tetragonal Al4Au3Ca2In (space group P-4m2) by r2SCAN+rVV10 => N(E) within ~0.4 eV of E_F 0.394 states/eV per atom
rhombohedral P2S4Zr5 (space group R-3m), Vac_Zr[0] defect (site 2 of 3), 33-atom cell by HSE06+D3(BJ) => N(E) within ~0.4 eV of E_F 0.309 states/eV per atom
monoclinic CaPd6Sn6 (space group C2/m) by mBEEF => N(E) within ~0.4 eV of E_F 0.405 states/eV per atom
hexagonal CaCo2In9 (space group P6/mmm), Rh_Co defect, 1 in 6 by r2SCAN+rVV10 => N(E) within ~0.4 eV of E_F 0.300 states/eV per atom
orthorhombic C3Mo4Si (space group Pmm2), In_Si defect, 1 in 4 by MS-PBEl => N(E) within ~0.4 eV of E_F 0.394 states/eV per atom
orthorhombic Ni2Si3Ti3 (space group Cmcm) by r²SCAN => N(E) within ~0.4 eV of E_F 0.607 states/eV per atom
monoclinic HfTe8TiZr2 (space group P2/m), Sb_Te defect (next to 1 Ti and 2 Zr), 1 in 16 by optB86b-vdW => N(E) within ~0.4 eV of E_F 0.388 states/eV per atom
orthorhombic Ge9Sn5 (space group Imm2), Al_Sn defect (site 3 of 5), 1 in 10 by r²SCAN => N(E) within ~0.4 eV of E_F 0.142 states/eV per atom
rhombohedral CoIrTi2 (space group R-3m), Au_Co defect, 1 in 8 by r²SCAN => N(E) within ~0.4 eV of E_F 0.634 states/eV per atom, spin polarization near the Fermi level 2.62 %, net spin magnetisation per cell 0.752 Bohr magnetons, largest on-site spin moment 1.684 Bohr magnetons
rhombohedral O6SrTa3 (space group R3m), Vac_Ta[0] defect, 50-atom cell by HSE06 => N(E) within ~0.4 eV of E_F 0.247 states/eV per atom
rhombohedral As4GeS3Y8 (space group R-3m), Vac_Y[0] defect (next to 3 As, 1 Ge and 2 S), 32-atom cell by LDA => N(E) within ~0.4 eV of E_F 0.249 states/eV per atom
hexagonal Rh3W (space group P6_3/mmc), Ca_Rh defect, 1 in 18 by r2SCAN+SOC => N(E) within ~0.4 eV of E_F 0.689 states/eV per atom